Calculated properties

GGA-PBE predicts that magnesium thiochromite (Fd-3m, cubic) (at 5 GPa) has a bulk modulus B0 of 104 GPa.
LDA predicts that NbTiV2O8 (Imm2, orthorhombic) has a net magnetization of 0.24 Bohr magnetons per atom.
mBJ gives LiBiSn2O6 (P4/mmm, tetragonal) a theoretical E_gap of 2.81 eV.
GGA-PBEsol predicts that a sheet of SnMoS4 has an electron work function of 5.70 eV.
GGA-PBE predicts that a 2D sheet of PdTa2S4Se2 (+2% biaxial strain in its plane) has an average DOS within approximately ±0.2 eV of the Fermi level of 0.137 states/eV per atom, an elastic strain energy of 8.795 meV/atom and an average in-plane stress (tensile positive) of 2.140 N/m.
GGA-PBEsol predicts that LuGaO3 (P63/mmc, hexagonal) (+1.5% shear strain between [0001] and [11-20]) has a harmonic mean of the directional hole effective masses of 1.127 m_e.
CHGNet 0.3.0 (machine-learned potential) gives ordered Zr0.5Ti0.5O2 (I-4m2, tetragonal) (-3% uniaxial strain along [001]) a lowest zone-center optical phonon frequency (negative if imaginary) of -228.9 1/cm.
GGA-PBEsol predicts that alpha-BiBO (+2.25% biaxial strain in the (100) plane, other dimensions held) has an electron effective mass m* of 0.97 m_e.
r²SCAN predicts that K2TaSbO6 (P4/mmm) has an E_form of -2.32 eV per atom.
HSE06@PBE gives beta-Mg3As2 (P-3m1) (-1% biaxial strain in the (10-10) plane) a theoretical direct band gap of 1.661 eV. Experimentally, unstrained Mg3As2 (cubic, Ia-3) has a band gap of 2.6 eV.
r²SCAN gives Na3ScF2Cl4 (I4/mmm) (on the lattice of Na3ScF2Br4) (remark: doubtful) a harmonic mean of the directional hole effective masses of 4.447 m_e.
r²SCAN gives SrZrO3 (Pm-3m) (at 5 GPa) a Poisson's ratio (Voigt–Reuss–Hill average) of 0.266, a polycrystalline longitudinal sound velocity of 7.750 km s⁻¹, a polycrystalline transverse sound velocity of 4.375 km s⁻¹ and an elastic Debye temperature θD of 603.0 K. As measured, SrZrO3 (Pnma) at ambient pressure has a Poisson's ratio of 0.25.